Calculated properties

| crystal | space group | functional | result |
|---|---|---|---|
| InGa2N2Sb | P1 | TASK | DOS within ~0.4 eV of E<sub>F</sub> 0.139 states/eV per atom |
| intermetallic LaZnAl<sub>3</sub> | I-4m2, No. 119 | r²SCAN | e-ph resistivity at 300 K (I ∥ ab) 25.78 μΩ cm; c-axis electron-phonon resistivity at 300 K 32.44 μΩ cm; electron-phonon coupling strength λ 0.292; electron mean free path at 300 K 10.06 nm |